Computed values

compound  symmetry  system  method  remark  result
tetragonal NiCu2Al4  #139  neutral Cu vacancy (VCu), 28-site supercell, all Δμ = 0 relative to the elemental phases  r2SCAN+rVV10  doubtful: it includes the strain energy of another functional's geometry  ΔE_f 0.55 eV
monoclinic RbK3Ag2Sb2  #6  neutral K vacancy (VK) (site 3 of 3), 32 atoms per supercell  r2SCAN  doubtful: the moment doesn't fit the electron count, so bands are partly filled on this k-mesh  total spin magnetic moment of the cell 0.759 μ_B; maximum local spin moment 0.142 μ_B
orthorhombic ScHfZr2(001)  #62  d_slab = 19.2 Å  r2SCAN+SOC  doubtful: it includes the strain energy of another functional's geometry  surface energy 1.83 J m⁻²
rhombohedral Mg2Co3Ga  #166  neutral antisite Mg on the Ga sublattice (MgGa), 24 atoms per supercell  PBEsol  -  density of states within about 0.4 eV of the Fermi energy 0.868 states/eV per atom; spin polarization P close to the Fermi level -54.17 %; total spin magnetic moment of the cell 14.16 μ_B; maximum local spin moment 1.284 μ_B
monoclinic In3GaSe2S2  #6  -  HSE06+D3(BJ)  -  theoretical widest band gap in the vicinity of the Fermi level 1.401 eV; theoretical energy gap between occupied and unoccupied states 1.401 eV
orthorhombic ErSCl  #59  free-standing 2D crystal, thickness of 2 layers  rVV10  doubtful: the run may have ended in a false, metastable or unconverged electronic or spin state  maximum local spin moment 2.816 μ_B
InMnF3  Ama2  (100) surface, 6.1 Å film  HSE06  not the ground state  mean nearest-neighbour (NN) spacing 2.051 angstrom; separation of the film's two opposite outermost atomic planes 4.675 angstrom; separation of the closest pair of atoms 1.936 angstrom
orthorhombic ZrSnS4  #31  Bi atom occupying a Sn lattice site (BiSn), 1 of 4 replaced  HSE06  doubtful: it includes the strain energy of another functional's geometry  ΔE_sub 1.23 eV
monoclinic Nb2Co7(001)  #12  d_slab = 5.8 Å  r2SCAN  doubtful  surface energy 2.65 J m⁻²
orthorhombic RuIrCo4(010)  #38  d_slab = 6.5 Å  HSE06  doubtful  work function Φ 4.25 eV
BaAgSi  P63/mmc  (11-20) surface, 8.7 Å film  r2SCAN+SOC  -  surface energy 0.80 J m⁻²
trigonal ordered HfSe1.5Te0.5  #156  As atom occupying a Te lattice site (AsTe) (site 1 of 2), 1 of 8 replaced  HISS  -  density of states within about 0.4 eV of the Fermi energy 0.070 states/eV per atom
orthorhombic Sn3Ge8Si  #25  -  rev-vdW-DF2  -  theoretical energy gap between occupied and unoccupied states 0.000 eV
orthorhombic La2OS2  #72  N atom occupying an O lattice site (NO), 1 of 6 replaced  r2SCAN50  doubtful  theoretical widest band gap in the vicinity of the Fermi level 4.158 eV
monoclinic Ta2NbW5  #10  Hf atom occupying a Ta lattice site (HfTa) (next to 2 Nb, 2 Ta and 4 W), x_Hf = 25%  PBEsol  -  density of states within about 0.4 eV of the Fermi energy 0.648 states/eV per atom
Hg2Zn4S3Se3  P3m1  Cd substituting for Hg (site 2 of 2), 1 in 8  HSE06  -  theoretical widest band gap in the vicinity of the Fermi level 1.586 eV; theoretical energy gap between occupied and unoccupied states 1.586 eV
orthorhombic Ta6Mo2W3Co  #71  -  PET-OMat-S (machine-learned potential)  -  G_VRH 81.26 GPa; E_Hill 217.7 GPa; maximum zone-centre vibrational frequency of the computational cell 225.4 1/cm; E_mix (ref. Ta6Mo5Co and Ta6W5Co, both Immm) 6.152 meV atom⁻¹; Poisson's ratio (Hill) 0.339; longitudinal sound speed in the polycrystalline material 4.607 km s⁻¹
trigonal AuCu3Sn2Bi2  #156  -  PBEsol  -  lattice parameter a 4.293 angstrom; c 10.36 angstrom
SmCoGe  -  (100) thin film, thickness t ≈ 11 Å  PBEsol+DMFT  -  max. long-lived d moment (PM state) 0.203 μ_B; largest unscreened (instantaneous) d-shell local moment 1.454 μ_B; mass enhancement m*/m 1.247
Sr2Cu3ZnSn4  C222  Al substituting for Sn (site 1 of 3), 1 in 12  r2SCAN  -  density of states within about 0.4 eV of the Fermi energy 0.341 states/eV per atom
Ba2SrFe2PbO9  P-3m1  -  HSE06  -  theoretical band gap 0.00 eV
Ga2Te5  Cmc21  sheet, 2 layers  LDA  doubtful  E_vac − E_VBM 5.10 eV
Cu2Sb-type MnAlGe  #129  Fe atom occupying an Al lattice site (FeAl), 1 of 8 replaced  r2SCAN  -  lattice parameter a 3.839 angstrom; c 6.004 angstrom; average bond length at the dopant site (9 nearest neighbors) 2.635 angstrom; per-atom volume change ΔV/V_0 -0.585 %
monoclinic RhCu5  #12  -  PBEsol  -  frequency of the lowest Γ-point optical mode (negative values denote imaginary frequencies) 132.0 1/cm